First-principles data

formula, space group, system, theory, result
(110) Cu₄NiPt₅ surface, "P4/mmm, No. 123", film thickness 7.7 Å, r2SCAN, electronic DOS in a window of about ±0.2 eV centered on the Fermi energy 0.771 states/eV per atom; DOS spin polarization near E_F -28.74 %; maximum local spin moment 1.160 Bohr magnetons
(110) Sn₄RhLa₂ surface, "Amm2, No. 38", film thickness 8.1 Å, PBEsol, electronic DOS in a window of about ±0.2 eV centered on the Fermi energy 0.704 states/eV per atom
GaY₆As₂, -, "film with its surfaces parallel to the (101̄0) planes, ~14 Å thick, indexed on the ordered crystal's axes, outermost Y replaced by Lu", SG4, electronic DOS in a window of about ±0.2 eV centered on the Fermi energy 1.231 states/eV per atom
(001) Sn₄Pt₃ surface, "C2/m, No. 12", film thickness 10.8 Å, MS-PBEl, electronic DOS in a window of about ±0.2 eV centered on the Fermi energy 0.498 states/eV per atom
YRh2B2C, I4/mmm, "(100) surface, 5.6 Å film", SCAN+rVV10, electronic DOS in a window of about ±0.2 eV centered on the Fermi energy 0.344 states/eV per atom
(110) RhCr surface, "P4/mmm, No. 123", film thickness 11.1 Å, r2SCAN, electronic DOS in a window of about ±0.2 eV centered on the Fermi energy 1.031 states/eV per atom; DOS spin polarization near E_F 61.27 %; maximum local spin moment 3.645 Bohr magnetons
ZrAuZn2, F-43m, "(110) surface, 6.8 Å film", r2SCAN, electronic DOS in a window of about ±0.2 eV centered on the Fermi energy 0.586 states/eV per atom
(110) Zn₂Pt₂Ti surface, "C2/m, No. 12", film thickness 9.8 Å, mBEEF, electronic DOS in a window of about ±0.2 eV centered on the Fermi energy 0.642 states/eV per atom
CuAu₅, -, "film with its surfaces parallel to the (010) planes, ~8 Å thick ({11-20} of the parent hexagonal lattice), outermost Au replaced by Li", optPBE-vdW, electronic DOS in a window of about ±0.2 eV centered on the Fermi energy 0.354 states/eV per atom
(001) Cu₆Ni surface, "C2/m, No. 12", film thickness 15.0 Å, r2SCAN, electronic DOS in a window of about ±0.2 eV centered on the Fermi energy 0.397 states/eV per atom
(101) SnAu₂Lu₂ surface, "P4₂/mnm, No. 136", film thickness 10.5 Å, HSE06, electronic DOS in a window of about ±0.2 eV centered on the Fermi energy 0.375 states/eV per atom
AuTa₄SiC₂, "P6̄m2, No. 187", -, SOGGA, electronic DOS in a window of about ±0.2 eV centered on the Fermi energy 0.425 states/eV per atom